{"formula": "Ni2GaSi", "sg": "Fm-3m", "xc": "r²SCAN", "mean atomic volume [Å³ per atom]": 11.4}
{"formula": "Dy5Mo(BO3)6", "sg": "P-1", "xc": "HSE06", "remark": "4f levels left out", "calculated bandgap [eV]": 4.03}
{"formula": "NbMnCo2", "sg": "P4/mmm", "xc": "r²SCAN", "formation energy [eV atom⁻¹]": -0.17}
{"formula": "BaBiO3", "sg": "R3", "measured": "BaBiO3 (orthorhombic): density 7.88 g/cm³", "xc": "r²SCAN", "mass density [g/cc]": 7.21, "decomposition energy (negative if stable) [meV per atom]": 91, "cohesive energy per atom [eV atom⁻¹]": 4.47}
{"formula": "Ru3OsP4", "sg": "Pm", "xc": "HSE06", "calculated bandgap [eV]": 0.00}
{"formula": "MgCd5Sn6As12", "sg": "C2", "case": "In on Cd's site", "xc": "the study of a defect (r2SCAN, against HSE06's band edges)", "defect formation enthalpy at mid-gap EF under the growth conditions most favourable to the defect [eV]": -0.28}
{"formula": "ZrVN", "sg": "P4/nmm", "xc": "r²SCAN", "modulus of rigidity [GPa]": 145, "Young's modulus [GPa]": 360}
{"formula": "GeF2 (germanium(II) fluoride)", "sg": "P212121", "xc": "HSE06", "calculated minimum direct band gap [eV]": 5.56, "calculated E_gap with SO coupling [eV]": 5.15}
{"formula": "Ca4ThGe3", "sg": "P-31m", "case": "(11-22) surface", "xc": "r²SCAN", "specific surface energy [J/m^2]": 0.79}
{"formula": "Bi3SbS6", "sg": "P21/m", "xc": "an optimally tuned hybrid (PBE-based, with a spin-orbit correction)", "min. direct gap minus Eg (optimally tuned hybrid DFT) [eV]": 0.21}
{"formula": "BiScTe3", "sg": "R3m", "xc": "r²SCAN", "net spin moment [μ_B/atom]": 0.00}
{"formula": "Ba3AsCl3", "sg": "Pm-3m", "xc": "HSE06", "calculated minimum direct band gap [eV]": 1.61, "calculated E_gap with SO coupling [eV]": 1.57}
{"formula": "Ag2MgGeO4", "sg": "Pc", "xc": "r²SCAN", "remark": "no self-trapped carrier was found", "electron self-trapping energy [eV]": 0.00}
{"formula": "B20 CoSi", "sg": "P213", "case": "dilute Ga solute", "xc": "r²SCAN", "Si-site substitutional solution enthalpy of Ga [eV]": -0.15, "heat of solution of gallium on the silicon sublattice at the solubility limit [eV]": 0.23, "misfit volume of substitutional gallium on the silicon sublattice [Å^3]": 3.0}
{"formula": "Sr7MnTaW7O32", "sg": "P1", "xc": "r2SCAN+U+rVV10", "remark": "the magnetic order is undecided", "maximum magnetic moment on an individual atom [μ_B]": 3.36, "volume magnetization μ0M [T]": 0.07, "energy change from FM to the most stable non-FM ordering [meV per magnetic atom]": 0.0}
{"formula": "Mn(AsF6)2 (manganese(II) hexafluoroarsenate)", "sg": "P21", "case": "scheme: MBD-FI, parts: layers", "xc": "HSE06+TS (on r2SCAN+U+rVV10's structures)", "exfoliation energy from HSE06 with the Tkatchenko–Scheffler correction [meV Å⁻²]": 7.5}